Simulation summary

At the r²SCAN on HSE06 geometries level, Zn on Si's site next to interstitial Cu in diamond cubic Si (space group Fd-3m) (charge +1, spin 1, about C3v symmetry, nucleus: Cu with 1 Zn at 2.34 Å and 6 Si at 2.55 to 2.58 Å, part of the defect, 2.58 Å from the atom with the most spin) (remark: the ground state is unsure; probably depends on the cell's size) shows a net spin within the atom's Voronoi cell of 0.091 electrons.
At the LAK on r²SCAN geometries level, an O atom (bonded to 3 Ga; 1.78 Å from the defect) at interstitial H (charge +1; as a hydroxyl; nearest metals Ga at 2.3 Å, Ga at 2.6 Å, Ga at 2.6 Å, Ga at 2.7 Å and Ga at 2.9 Å) in amorphous indium gallium oxide with an atomic In:Ga ratio of 1:5 (remark: such values missed their lab check; a learned potential made the glass) shows a C_Q(¹⁷O) of 3.34 MHz.
According to r²SCAN on r²SCAN+rVV10 geometries, a surface Cu atom (bonded to 9 Cu, and to C and Cr of the adsorbate; level with the adsorbate-free surface's top heavy atom; one of 2 alike) beside reacted Cr(CO)6 (split into C5CrO5 (on Cu) and CO (on Cu)) on adsorbate-free Cu(111) (adsorbed at an areal density of 1.14/nm²) (remark: other products may be lower) has a ground-state QTAIM charge of Cu of -0.03 e and an atoms-in-molecules (AIM) charge on Cu with the core vacancy present and its charge counted of 0.48 e.
At the CCSD(T)//ωB97X-D3(BJ) level, the gas-phase ligand exchange IrF6 + Si2H6 → IrHF5 + SiH3SiH2F (remark: not checked against measurements; strong spin-orbit coupling is left out) shows a ΔH_rxn at 298 K of -138.0 kJ mol⁻¹.
According to transition-state theory on rev-vdW-DF2//r²SCAN+rVV10, the reaction O-H* + Ru(EtCp)2 → O-Ru(EtCp)* + EtCpH (Ru(EtCp)2 = bis(ethylcyclopentadienyl)ruthenium) at a full inhibitor layer of acetylacetone (enol) (bound by Hacac + OH* → C5H7O2* + H2O; 2.8 per nm²) on w-CoO(0001) with a bridging OH density of 5.7 × 10¹⁴ cm⁻² (Co native oxide model) (A = 1.40 nm², P = 10 Pa) (remark: not checked against measurements; a higher saddle may lie on the way; an unconfirmed saddle; other bonds change too; this method nearly closes the oxide's gap; with estimated vibrations) has a log10 of the rate constant from the adsorbed state in s⁻¹ at 250 °C of -23.5.
At the r²SCAN+rVV10 level, initially bare Rh(100), after adsorbing 10.5 O per nm² (1.15 nm² cell) (remark: a rebuilt layer, which a real surface needn't reach; its electronic state is in doubt) shows a mean net atomic charge (Bader) before modification, surface Rh that gains 2 added O neighbors of -0.04 e, a mean Bader charge of surface Rh bonded to 2 added O, after modification of 0.49 e, a mean Rh–Rh back-bond length before modification, for back bonds that stay intact, surface Rh bonded to 2 of the added O of 2.653 Å and a mean bond distance from surface Rh carrying 2 added O to its back-bonded Rh neighbors, intact bonds, after modification of 2.772 Å.
At the PBEsol at r²SCAN's lattice level, a silicon vacancy next to fluorine on the oxygen site (VSi–FO) in alpha-quartz O2Si (charge +1, C1 symmetry, local vibrational mode: the 2nd highest of 2 found about its light atoms, mainly a stretch of Si-F, in a phonon gap) (remark: its lab check passed, but had no case like this; further local modes may be missing) shows a harmonic vibrational frequency (72-site supercell, single k-point) of 937 cm^-1.
According to PBE0-D3(BJ)//ωB97X-D3(BJ), the gas-phase dissociative electron attachment e⁻ + WBr3 → WBr2⁻ + Br (remark: not checked against measurements; a ground state's spin is unsure) has a thermodynamic threshold energy at 0 K of 1.76 eV.
At the r²SCAN level, an In atom (bonded to 5 O; 3.51 Å from the defect) at an O vacancy holding one H (charge +1; as H on metal; the missing O was bonded to 3 In and 1 Zn; nearest metals In at 1.9 Å, In at 2.5 Å, In at 2.5 Å, Zn at 2.6 Å and In at 3.3 Å) in amorphous In-Ga-Zn-O (In:Ga:Zn = 5:1:3) (remark: such values missed their lab check, which had only other elements; a learned potential made the glass; includes a lasting rearrangement of the glass) shows a ¹¹⁵In quadrupolar coupling constant C_Q of -193 MHz and a ηQ of 0.17.
At the r²SCAN+rVV10 level, the reaction O(surface) + Cl2(g) → 2 Cl(surface) + 1/2 O2(g) on initially clean α-Al2O3(0001) surface with 2.9 O atoms per nm² each replaced by 2 Cl (1.37 nm² slab cell) (remark: not checked against measurements) shows an avg. reaction energy, zero to current coverage of -0.93 eV.
According to scalar-relativistic MP2, an isolated system of one neutral potassium atom and one neutral platinum atom (lowest state found, E(AB) − E(A) − E(B)) (remark: not checked against measurements) has an interaction energy at a separation of 0.9 Å of 232.6 eV.
According to ωB97M-V//r²SCAN+rVV10 with a CCSD(T) cluster correction, the etch step (*N)2SiF2 + HF(g) + NH3(g) → (*N)SiF3 + *NH + NH3(g) (HF breaking the Si-N back bond, with NH3 as the proton's relay; once the site has reacted with 1 HF) on β-phase Si3N4(10-10) with mixed surface termination, 4.5 NH2 plus 4.5 NH per nm² (1.32 nm² slab cell) (remark: not checked against measurements) has a combined adsorption energy of the two reactant molecules before reaction (negative = exothermic) of -1.23 eV, a reaction energy ΔE = E(separated products) − E(separated reactants) of -0.94 eV, a reaction energy to the adsorbed products, referenced to the separated reactants, excluding desorption of -1.32 eV and a desorption energy of the gaseous reaction product of 0.37 eV.
According to rev-vdW-DF2, an ordered monolayer of the thiol C18H38S (R-SH → RS* + H*, R = octadecyl, H* on a surface anion) on bare monoclinic HfO2(-111) (4.58 molecules per nm², 2 per cell) (remark: this kind of calculation missed its lab check; such tilts were far too large; protons moved, so the layer isn't quite the equation's product) has an average tilt of the tails away from the perpendicular to the surface of 41 °.
At the r²SCAN+rVV10 level, the reaction Me* + H* → CH4 (ligand's removal by adsorbed hydrogen; following CH4 → Me* + H*) on bare Ru(0001) (1.01 nm² cell) shows a Bader charge of the reacting C atom at the transition state of -0.21 e and a Bader charge of the reacting H atom at the transition state of -0.04 e.
At the LDA level, wurtzite AlN with B on 4.17% of the cation sites ((0001) film at -3% biaxial strain, one quasi-random Al46B2N48 cell, uniform polarization reversal through the layered hexagonal structure) shows a spontaneous polarisation along c, taken as half the switched charge of 153.8 μC/cm2.
At the HSE06 on r²SCAN geometries level, an O atom (bonded to 1 In, 1 Ga and 2 Zn; 2.79 Å from the defect) at interstitial H (charge -1; as H on metal; nearest metals Zn at 1.7 Å, In at 1.8 Å, In at 2.8 Å, Ga at 3.3 Å and Zn at 3.5 Å) in amorphous InGaZnO4 quenched at 3 K/ps (remark: such values missed their lab check; a learned potential made the glass; usually not the lowest form at this charge) shows a C_Q(¹⁷O) of -3.10 MHz.
According to PBE0-D3(BJ), gaseous Si(SiMe3)(NMe2)3 has a Si-Si distance (centre to ligand) of 2.360 Å, a d_Si-N (central atom-ligand bond) of 1.726 Å and an IAO net atomic charge on the central silicon atom of 1.14 e.
At the r²SCAN+rVV10//rev-vdW-DF2 level, the reaction Al(CH3CH(CH2)CH3)(CH2CHCH2)* → Al(CH2CHCH2)* + CH3CH(CH2)CH3* on Al/Ir-terminated IrAl(110) (remark: the same calculation in rev-vdW-DF2 missed its lab check) shows an activation barrier relative to the adsorbed reactant of 1.00 eV.
At the HSE06-D3(BJ)//r²SCAN+rVV10 level, the etch step *ZrF5 + *O + HF(g) + H2O(g) → *ZrF5-F + *O-H + H2O(g) (HF splitting its H-F bond over ZrF5 and O, with H2O as the proton's relay) on fluorinated monoclinic ZrO2(-111), with 18.0 F per nm² (1.33 nm² cell) (remark: not checked against measurements; other bonds change too; the product isn't quite the equation's; the surface is metastable, as it has a lower form) shows a reaction energy ΔE = E(separated products) − E(separated reactants) of 0.22 eV.
At the B2GP-PLYP-D3(BJ)//ωB97X-D3(BJ) level, the gas-phase dissociative electron attachment e⁻ + VOCl → VCl + O⁻ (remark: not checked against measurements) shows a thermodynamic threshold energy at 0 K of 5.31 eV.
At the r²SCAN level, an In atom (with a share of the trapped electrons; neighbours O at 2.12, 2.16, 2.18 and 2.57 Å; nearest metal Zn at 2.93 Å; 1.77 Å from the defect) at an O vacancy (charge 0; the missing O was bonded to 2 In and 2 Zn; nearest metals In at 1.8 Å, Zn at 2.0 Å, Zn at 2.1 Å, In at 2.4 Å and Zn at 3.2 Å) in amorphous In-Ga-Zn-O (In:Ga:Zn = 3:1:1) (remark: a learned potential made the glass) shows an excess s-electron population in the atomic sphere over that of the same atom in the absence of the defect of 0.14.
At the r²SCAN+SOC level, C15 Pt2Y (r2SCAN-relaxed structure) shows a vF (Fermi-surface average) of 4.52 ×10⁵ m/s.
At the r²SCAN + Landauer transport level, the asymmetric 44.4° grain boundary (1 -11 5)/(-1 -1 1) (Σ21) in fcc Ir (remark: this method missed its lab check) shows an AR of 0.632 fΩ m², an average probability that an electron coming from the (1 -11 5) grain is reflected of 57.2 %, an average probability that an electron coming from the (-1 -1 1) grain is reflected of 53.5 % and a Landauer–Büttiker conductance per unit area of 0.8757 ×10¹⁵ S/m².
At the HSE06 (relaxed in HSE06) level, Cl_i defect in amorphous Ga-Zn oxide, cation ratio Ga:Zn = 1:1 (where at charge -1 it settles as chloride, Cl forming 2.19 Å and 2.84 Å bonds to Zn, Fermi level at the bottom of the conduction band, ½Cl2 as the reference state) (remark: a learned potential made the glass; not checked against measurements; one site in one model; includes a lasting rearrangement of the glass) shows a defect formation energy E^f[X^q] for q = -1 of -1.93 eV.
At the B2GP-PLYP-D3(BJ)//ωB97X-D3(BJ) level, the dissociative attachment of a free electron to SnHF (gas phase, products SnH⁻ and F) (remark: not checked against measurements) shows a thermodynamic threshold energy at 0 K of 3.82 eV.
According to a collision-limit estimate on r²SCAN-D4//PBE0-D3(BJ) with Lindemann falloff, the gas-phase reaction Al(C2H5)2F → Al(C2H5)(CH2)F + CH3 (remark: not checked against measurements) has a log10(k_max / s⁻¹) at 300 °C in 100 Pa N2, with k_max an upper bound on the rate constant of -9.5.
According to r²SCAN, fluorine on the oxygen site next to fluorine on the oxygen site (FO–FO) in rock-salt MgO (most stable geometry for each charge state) (remark: the pair may not be bound; not checked against measurements) has a lowest principal elastic dipole moment at charge +2 and EF = Ev (positive sign: defect expands the lattice) of 5.5 eV, a middle eigenvalue of the elastic dipole tensor, charge state +2, EF at the valence band maximum (positive for lattice expansion) of 6.0 eV and a largest principal value of the elastic dipole tensor in charge state +2 with the Fermi level at the VBM (positive for lattice expansion) of 6.4 eV.
At the ωB97M-V//ωB97X-D3(BJ) level, the reaction SiO2(g) + e⁻ → SiO(g) + O⁻(g) (remark: not checked against measurements) shows a thermodynamic threshold energy at 0 K of 2.77 eV.
At the HSE level, V_O+NH near the interface of amorphous Al2O3 on amorphous InGaZnO4 (6.4 Å from interface 1 on the amorphous InGaZnO4 side) (remark: one site in one model; a metastable level; this method missed its lab check) shows a trap energy ET − EV for the +1/0 transition, with respect to the a-InGaZnO4 valence band of 1.16 eV.
According to scalar-relativistic r²SCAN, an isolated system of one neutral nickel atom and one neutral technetium atom (lowest state found, E(AB) − E(A) − E(B)) (remark: not checked against measurements) has an interaction energy at a separation of 0.7 Å of 545.7 eV and an interaction energy at a separation of 0.8 Å of 307.8 eV.
At the RPBE//r²SCAN+rVV10 level, the etch step (*Ge)2GeF2 + F2(g) → (*Ge)GeF3 + *GeF (F2 breaking the Ge-Ge back bond; once the site has reacted with 1 HF) on Ge(100)-(2×1):H with one H per dimer atom (A_cell = 1.28 nm²) (remark: not checked against measurements) shows an energy of the product state with respect to the non-interacting reactants of -5.18 eV and an E(product) − E(separated reactants) at the best site found of -5.41 eV.
At the r²SCAN-D4//ωB97X-D3(BJ) level, the gas-phase dissociative electron attachment e⁻ + Ru(NH2)3 → Ru(NH2)2⁻ + NH2 (remark: not checked against measurements; a structure keeps a stray imaginary mode) shows a thermodynamic threshold energy at 0 K of 2.27 eV.